DFT results

compound & system & theory & remark & isotropic ³¹P hyperfine coupling a [MHz] & axial ³¹P hyperfine coupling b (A∥ = a + 2b) [MHz] \\
\hline
3C-GaP & niobium dopant on a gallium site (Nb$_{\mathrm{Ga}}$), charge +1, spin 1/2, about D2d symmetry, nucleus: P with 3 Ga at 2.39 to 2.41 Å and 1 Nb at 2.42 Å, 2.42 Å from the atom with the most spin, mean of 4 alike & r²SCAN on HSE06 geometries & the isotropic part lacks core polarization & -47.5 & -2.28 \\